{"formula": "α-Al2O3", "sg": "R-3c", "case": "As_O center, total magnetization (μB): 0 for q = +3, 1 for q = +2, metastable minimum for q = +3", "xc": "DD-r2SCAN", "remark": "it has rearranged away from the named sites; one charge is never the lowest (negative U); such values missed their lab check", "ΔE_rel at q = +3, initial geometry q = +2 [eV]": 2.17, "Huang–Rhys factor S for relaxation in charge state +3 from the geometry of charge state +2": 45, "effective phonon energy ħΩ in charge state +3, along the +3/+2 configuration coordinate [meV]": 43, "ΔE_rel at q = +2, initial geometry q = +3 [eV]": 2.47, "Huang–Rhys factor S for relaxation in charge state +2 from the geometry of charge state +3": 66, "effective phonon energy ħΩ in charge state +2, along the +3/+2 configuration coordinate [meV]": 34}
{"formula": "quartz (SiO2)", "sg": "P3221", "case": "(Zr_Si + Zr_Si) complex, total magnetization (μB): 0 for q = 0, 1 for q = -1, metastable minimum for q = -1", "xc": "HSE06 hybrid DFT", "remark": "the same atoms are lower as another defect; the pair isn't bound at some charges; from an extrapolated curve; such values missed their lab check", "ΔE_rel at q = -1, initial geometry q = 0 [eV]": 1.08}
{"formula": "HfSiO4", "sg": "I41/amd", "case": "Hf-site vanadium, total spin moment of 2 μB in the -1 charge state and 3 μB in the -2 charge state", "xc": "HSE06 hybrid DFT", "remark": "such values missed their lab check", "ΔE_rel at q = -1, initial geometry q = -2 [eV]": 1.17, "Huang–Rhys factor S for relaxation in charge state -1 from the geometry of charge state -2": 26, "effective phonon energy ħΩ in charge state -1, along the -1/-2 configuration coordinate [meV]": 39, "ΔE_rel at q = -2, initial geometry q = -1 [eV]": 1.33, "Huang–Rhys factor S for relaxation in charge state -2 from the geometry of charge state -1": 32, "effective phonon energy ħΩ in charge state -2, along the -1/-2 configuration coordinate [meV]": 36}
{"formula": "zinc-blende GaAs", "sg": "F-43m", "case": "F on As's site, net spin 1 μB at charge +1 and 0 μB at charge 0", "xc": "DD-r2SCAN", "remark": "one charge is never the lowest (negative U); it has rearranged away from the named sites; such values missed their lab check", "ΔE_rel at q = 0, initial geometry q = +1 [eV]": 0.82}